First-principles data

Crystal & Space group & Method & Remark & Result \\
\hline
NiRh5 & P-6m2 & vdW-DF-cx & - & E$_{form}$ 0.06 eV atom⁻¹ \\
Be$_{2}$HgS$_{4}$Zn & P$\bar{4}$2m, no. 111 & DFT-PBEsol & - & ε$_{s}$ 10.3 \\
Zr5RuAl4 & P4/mmm & AM05 & doubtful: it includes the strain energy of another functional's geometry & E$_{form}$ -0.44 eV atom⁻¹ \\
C$_{2}$N$_{2}$Nb$_{3}$V & Pmm2, no. 25 & DFT-HSE06 & - & electronic density of states near the Fermi level (within about 0.2 eV) 0.394 states/eV per atom \\